Formula	Symmetry	Method	Result
Al8CoTi3	P2/m	DFT-PBEsol	D(E) averaged from about 0.4 eV below to about 0.4 eV above E_F 0.486 states/eV per atom
AgScTe2	P-421m	DFT-HSE06	calculated VBM–CBM gap 1.02 eV